Sn3Ge2Si (Cm); r²SCAN; formation energy 0.06 eV per atom
Ca4Mg2Co3Rh (C2); PBEsol+DMFT; calculated band gap 0.00 eV
wolframite-type InVO4 (P2/c), Pb substituting for In, 1 in 4; r²SCAN; lattice parameter a 4.790 Å; unit-cell parameter b 5.654 Å; cell length c 4.982 Å; avg. dopant–NN distance (6 neighbors) 2.290 Å; per-atom volume change ΔV/V0 2.300 %
Sc4Co2Au (R-3m), (0001) facet, slab thickness = 21.3 Å; GGA-PBEsol; surface energy per unit area 1.26 J/m^2
Ni6AuCu2Sn3 (I4/mmm), neutral H interstitial, 24-atom cell; r2SCAN-L; D(E) averaged from about 0.4 eV below to about 0.4 eV above EF 0.516 states/eV per atom
MoPd12Au3 (P4/mmm), Ni at the Au position (NiAu) (site 2 of 2), 1/6 substitution; GGA-PBEsol (remark: doubtful); total magnetic moment per cell 1.227 Bohr magnetons
LaOH (R-3m); M06-SX; calculated maximum bandgap in the neighbourhood of the Fermi energy 4.329 eV; calculated energy gap between occupied and unoccupied states 4.329 eV
Na2Li2PbSb2 (R-3m), (10-11) facet, slab thickness = 8.4 Å; MS2 (remark: doubtful: it includes the strain energy of another functional's geometry); surface energy per unit area 0.52 J/m^2
Ra2ZrSnO6 (Fm-3m), K substituting for Ra, 1 in 8; GGA-PBEsol (remark: doubtful); total magnetic moment per cell 1 Bohr magnetons
titanium aluminum carbide 312 MAX phase, Li at the Al position (LiAl), 1/8 substitution; r2SCAN+rVV10; substitution energy 1.85 eV
Ba2UCuO6 (I4/m), (1 0 0) facet, slab thickness = 11.4 Å; HSE; calculated band gap 2.80 eV
TaMo2N3 (P-31m), neutral N monovacancy (VN), calculated in a cell of 36 atoms; r²SCAN; average displacement of first-nearest-neighbor atoms away from the defect site 0.006 Å; largest displacement magnitude among host-lattice atoms 0.067 Å
ordered Mg0.4Cd0.6S0.8Se0.2 (R3m), Mn at the Cd position (MnCd) (site 3 of 3), Mn doping level: 8.33%; GGA-PBEsol; calculated maximum bandgap in the neighbourhood of the Fermi energy 1.103 eV; calculated energy gap between occupied and unoccupied states 1.103 eV
hexagonal Laves phase CeOs2, (10-10) facet, slab thickness = 4.6 Å; GGA-PBEsol; vacuum work function 3.01 eV
Ni7As2Te (I4/mmm), Zn at the Ni position (ZnNi) (12-fold site), Zn doping level: 14.3%; r²SCAN; lattice parameter a 3.964 Å; cell length c 17.32 Å; avg. dopant–NN distance (12 neighbors) 2.689 Å; per-atom volume change ΔV/V0 4.282 %
Sc2HfZn6 (P6/mmm); GGA-PBEsol; D(E) averaged from about 0.4 eV below to about 0.4 eV above EF 0.671 states/eV per atom
indium sulphide (Cmc21), sheet, 1L; HSE06+D3; mean NN distance 2.472 Å; vertical height h between the lowest and highest atoms 7.124 Å; lattice parameter a 3.924 Å; unit-cell parameter b 6.376 Å
Rh4Co (C2/m); PET-OMat-S (machine-learned potential); bulk modulus 210 GPa
OsAl2 (I4/mmm), (001) surface, 8.3 Å film; GGA-PBEsol; vacuum work function 3.18 eV
In3GaPSb3 (R3m), neutral Sb vacancy (next to 4 In), 32-atom cell; r²SCAN; D(E) averaged from about 0.4 eV below to about 0.4 eV above EF 0.137 states/eV per atom
Fe3B4 (Immm), Ga at the B position (GaB) (9-fold site), 1/20 substitution; PBEsol+DMFT; largest long-lived d-shell local moment in the paramagnetic state 1.111 Bohr magnetons; max. instantaneous d moment 1.958 Bohr magnetons
Fe6Ge2P (P-62m), neutral Ge monovacancy (VGe), 27-atom host supercell, chemical potentials taken from the elemental phases; OFR2 (remark: doubtful: it includes the strain energy of another functional's geometry); E_form 1.45 eV
Ba3Sr4O7 (Immm), P at the O position (PO) (site 4 of 4), 1/14 substitution; r²SCAN; total magnetic moment per cell 1 Bohr magnetons; maximum spin magnetic moment on a single atom 0.623 Bohr magnetons
LiZrRhSn (F-43m), neutral Sn monovacancy (VSn), 32-atom host supercell, chemical potentials taken from the elemental phases; SevenNet-l3i5 (machine-learned potential); E_form 2.38 eV